First-principles data

[HSE06 (partly with r²SCAN force constants) + T-matrix and Boltzmann transport] m-zirconia, Ge substitutional on Zr (Ge_Zr), neutral, 1e20 defects/cm³, axes a < b < c (remark: the same calculation in r2SCAN missed its lab check; the host's anharmonic force constants fit less well than usual): lattice thermal conductivity along the a axis at room temperature = 9.44 W/(m·K), κ_ph (∥ b, T = 300 K) = 9.92 W/(m·K), lattice thermal conductivity perpendicular to the ab plane at room temperature = 8.24 W/(m·K)
[HSE06 (partly with r²SCAN force constants) + T-matrix and Boltzmann transport] tetragonal rutile tin dioxide, Cr substitutional on Sn (Cr_Sn), neutral, 2 unpaired electrons, 1e20 defects/cm³ (remark: the same calculation in r2SCAN missed its lab check; leaves out scattering by the defect's spin or reorientation): phonon thermal conductivity normal to the c-axis at room temperature = 35.2 W/(m·K), lattice thermal conductivity along the c axis at room temperature = 50.2 W/(m·K)
[HSE06 (partly with r²SCAN force constants) + T-matrix and Boltzmann transport] cubic indium oxide, N interstitial (N_i), charge +3, no free-carrier scattering, 1e20 defects/cm³ (remark: the same calculation in r2SCAN missed its lab check on dopants that give free carriers; the defect's scattering is probably a little low; rough, as an atom is too loosely held to be harmonic): κ_lat at room temperature with defect-induced IFC changes alone (defect mass set to zero) = 9.66 W/(m·K)
[HSE06 (partly with r²SCAN force constants) + T-matrix and Boltzmann transport] cubic BN, Cu on B's site, charge -1, 1 unpaired electron, no free-carrier scattering (remark: the same calculation in r2SCAN missed its lab check on dopants that give free carriers; the defect's scattering is probably a little low; leaves out scattering by the defect's spin or reorientation; rough, as it's largely extrapolated to long waves; rough, as its electronic state depends on the k-points; the force constants are rough): lattice thermal conductivity at room temperature for a defect concentration of 1 × 10²¹ cm⁻³ = 79.0 W/(m·K)
[HSE06 (partly with r²SCAN force constants) + T-matrix and Boltzmann transport] indium gallium zinc oxide (R3m, #160), Mn substitutional on In (Mn_In), ordered model, charge +1, 3 unpaired electrons, no free-carrier scattering, 1e20 defects/cm³, averaged over directions (remark: the same calculation in r2SCAN missed its lab check on dopants that give free carriers; the defect's scattering is probably a little low; leaves out scattering by the defect's spin or reorientation; the change in the bonds probably reaches beyond the atoms calculated; the real, disordered material conducts heat much less well): phonon thermal conductivity at room temperature with defect-induced force-constant changes but no mass difference = 22.7 W/(m·K)
[r²SCAN + T-matrix and Boltzmann transport] beta-silicon carbide, Pt interstitial (Pt_i), charge +2, no free-carrier scattering (remark: this method missed its lab check on dopants that give free carriers; the defect's scattering is probably a little low; may not be converged in the phonon mesh): lattice thermal conductivity at room temperature for a defect concentration of 1 × 10¹⁷ cm⁻³ = 500 W/(m·K), κ_lat(300 K) at a defect concentration of 1×10¹⁸ cm⁻³ = 468 W/(m·K), k_L (300 K, defect conc. 1e19 cm⁻³) = 338 W/(m·K), phononic thermal conductivity at room temperature with 1 × 10²⁰ defects per cubic centimeter = 130 W/(m·K)
[HSE06 (partly with r²SCAN force constants) + T-matrix and Boltzmann transport] α-gallium oxide (R-3c, #167), Cu substitutional on Ga (Cu_Ga), neutral, 2 unpaired electrons, averaged over directions (remark: the same calculation in r2SCAN missed its lab check; leaves out scattering by the defect's spin or reorientation): lattice thermal conductivity at room temperature for a defect concentration of 1 × 10¹⁷ cm⁻³ = 14.7 W/(m·K), κ_lat(300 K) at a defect concentration of 1×10¹⁸ cm⁻³ = 14.7 W/(m·K), k_L (300 K, defect conc. 1e19 cm⁻³) = 14.7 W/(m·K), phononic thermal conductivity at room temperature with 1 × 10²⁰ defects per cubic centimeter = 14.5 W/(m·K), lattice thermal conductivity at room temperature for a defect concentration of 1 × 10²¹ cm⁻³ = 13.1 W/(m·K)
[HSE06 (partly with r²SCAN force constants) + T-matrix and Boltzmann transport] wurtzite ZnO (P63mc), N on O's site, neutral, 1 unpaired electron, 1e20 defects/cm³ (remark: the same calculation in r2SCAN missed its lab check; leaves out scattering by the defect's spin or reorientation; the change in the bonds probably reaches beyond the atoms calculated): phonon thermal conductivity normal to the c-axis at room temperature = 36.0 W/(m·K), lattice thermal conductivity along the c axis at room temperature = 38.4 W/(m·K)
[r²SCAN + T-matrix and Boltzmann transport] wurtzite gallium nitride (P6_3mc, #186), Si substitutional on N (Si_N), neutral, 1 unpaired electron, averaged over directions (remark: this method missed its lab check; leaves out scattering by the defect's spin or reorientation; the change in the bonds probably reaches beyond the atoms calculated): lattice thermal conductivity at room temperature for a defect concentration of 1 × 10¹⁷ cm⁻³ = 239 W/(m·K), κ_lat(300 K) at a defect concentration of 1×10¹⁸ cm⁻³ = 230 W/(m·K), k_L (300 K, defect conc. 1e19 cm⁻³) = 178 W/(m·K), phononic thermal conductivity at room temperature with 1 × 10²⁰ defects per cubic centimeter = 77.8 W/(m·K)
[r²SCAN + T-matrix and Boltzmann transport] wurtzite aluminum nitride, Pt substitutional on Al (Pt_Al), charge +1, 2 unpaired electrons, no free-carrier scattering, averaged over directions (remark: this method missed its lab check on dopants that give free carriers; the defect's scattering is probably a little low; leaves out scattering by the defect's spin or reorientation): lattice thermal conductivity at room temperature for a defect concentration of 1 × 10¹⁷ cm⁻³ = 340 W/(m·K), κ_lat(300 K) at a defect concentration of 1×10¹⁸ cm⁻³ = 321 W/(m·K), k_L (300 K, defect conc. 1e19 cm⁻³) = 250 W/(m·K), phononic thermal conductivity at room temperature with 1 × 10²⁰ defects per cubic centimeter = 107 W/(m·K), lattice thermal conductivity at room temperature for a defect concentration of 1 × 10²¹ cm⁻³ = 24.2 W/(m·K)
[PBEsol (partly with r²SCAN force constants) + T-matrix and Boltzmann transport] zinc-blende gallium antimonide, Ta substitutional on Ga (Ta_Ga), neutral, 2 unpaired electrons, 1e20 defects/cm³ (remark: the same calculation in r2SCAN missed its lab check; leaves out scattering by the defect's spin or reorientation; the host's gap nearly or wholly closes in this functional; sensitive to a small gap between the defect's levels): lattice thermal conductivity κ_L at room temperature in the mass-only approximation for defect scattering = 18.1 W/(m·K), phonon thermal conductivity at room temperature with defect-induced force-constant changes but no mass difference = 16.4 W/(m·K)
[r²SCAN + T-matrix and Boltzmann transport] α-alumina, Cu interstitial (Cu_i), charge +2, 1 unpaired electron, no free-carrier scattering, 1e20 defects/cm³, averaged over directions (remark: this method missed its lab check on dopants that give free carriers; the defect's scattering is probably a little low; leaves out scattering by the defect's spin or reorientation): k_L (T = 300 K, boundary scattering length 20 nm) = 9.94 W/(m·K), k_L (T = 300 K, boundary scattering length 100 nm) = 14.4 W/(m·K), k_L (T = 300 K, boundary scattering length 1000 nm) = 19.4 W/(m·K)
[HSE06 (partly with r²SCAN force constants) + T-matrix and Boltzmann transport] cubic diamond (carbon), Li interstitial (Li_i), neutral, 1 unpaired electron, 1e20 defects/cm³ (remark: the same calculation in r2SCAN missed its lab check; leaves out scattering by the defect's spin or reorientation; from a small supercell, whose images affect the defect strongly): κ_lat at room temperature with defect-induced IFC changes alone (defect mass set to zero) = 1230 W/(m·K)
[PBEsol (partly with r²SCAN force constants) + T-matrix and Boltzmann transport] β-silicon nitride, Fe interstitial (Fe_i), neutral, 2 unpaired electrons, 1e20 defects/cm³, averaged over directions (remark: the same calculation in r2SCAN missed its lab check; leaves out scattering by the defect's spin or reorientation; may not be converged in the phonon mesh; this method makes the pure crystal's conductivity far too high; rough, as an atom is too loosely held to be harmonic): k_L (T = 300 K, boundary scattering length 20 nm) = 18.6 W/(m·K), k_L (T = 300 K, boundary scattering length 100 nm) = 40.0 W/(m·K), k_L (T = 300 K, boundary scattering length 1000 nm) = 72.5 W/(m·K)
[HSE06 (partly with r²SCAN force constants) + T-matrix and Boltzmann transport] ZB indium arsenide, vanadium substitutional on In, neutral, 2 unpaired electrons (remark: the same calculation in r2SCAN missed its lab check; leaves out scattering by the defect's spin or reorientation): lattice thermal conductivity at room temperature for a defect concentration of 1 × 10¹⁷ cm⁻³ = 27.2 W/(m·K), κ_lat(300 K) at a defect concentration of 1×10¹⁸ cm⁻³ = 27.1 W/(m·K), k_L (300 K, defect conc. 1e19 cm⁻³) = 26.1 W/(m·K), phononic thermal conductivity at room temperature with 1 × 10²⁰ defects per cubic centimeter = 20.2 W/(m·K), lattice thermal conductivity at room temperature for a defect concentration of 1 × 10²¹ cm⁻³ = 9.65 W/(m·K)
[HSE06 (partly with r²SCAN force constants) + T-matrix and Boltzmann transport] bromellite (beryllium oxide), La substitutional on Be (La_Be), charge +1, no free-carrier scattering, 1e20 defects/cm³, averaged over directions (remark: the same calculation in r2SCAN missed its lab check on dopants that give free carriers; the defect's scattering is probably a little low): phonon thermal conductivity at room temperature with defect-induced force-constant changes but no mass difference = 139 W/(m·K)
[HSE06 (partly with r²SCAN force constants) + T-matrix and Boltzmann transport] m-hafnium oxide, Cr substitutional on Hf (Cr_Hf), charge -1, 3 unpaired electrons, no free-carrier scattering, 1e20 defects/cm³, averaged over directions (remark: the same calculation in r2SCAN missed its lab check on dopants that give free carriers; the defect's scattering is probably a little low; leaves out scattering by the defect's spin or reorientation; the host's anharmonic force constants fit less well than usual): phonon thermal conductivity at room temperature with defect-induced force-constant changes but no mass difference = 11.9 W/(m·K)
[PBEsol (partly with r²SCAN force constants) + T-matrix and Boltzmann transport] zinc-blende boron phosphide, C interstitial (C_i), neutral, 1e20 defects/cm³ (remark: the same calculation in r2SCAN missed its lab check; from a small supercell, whose images affect the defect strongly; the force constants are rough): k_L (T = 300 K, boundary scattering length 20 nm) = 24.9 W/(m·K), k_L (T = 300 K, boundary scattering length 100 nm) = 50.8 W/(m·K), k_L (T = 300 K, boundary scattering length 1000 nm) = 75.2 W/(m·K)
[HSE06 (partly with r²SCAN force constants) + T-matrix and Boltzmann transport] cubic gallium arsenide, B interstitial (B_i), charge -1, no free-carrier scattering (remark: the same calculation in r2SCAN missed its lab check on dopants that give free carriers; the defect's scattering is probably a little low; from a small supercell, whose images affect the defect strongly): lattice thermal conductivity at room temperature for a defect concentration of 1 × 10¹⁷ cm⁻³ = 46.0 W/(m·K), κ_lat(300 K) at a defect concentration of 1×10¹⁸ cm⁻³ = 44.5 W/(m·K), k_L (300 K, defect conc. 1e19 cm⁻³) = 35.0 W/(m·K), phononic thermal conductivity at room temperature with 1 × 10²⁰ defects per cubic centimeter = 16.6 W/(m·K), lattice thermal conductivity at room temperature for a defect concentration of 1 × 10²¹ cm⁻³ = 6.02 W/(m·K)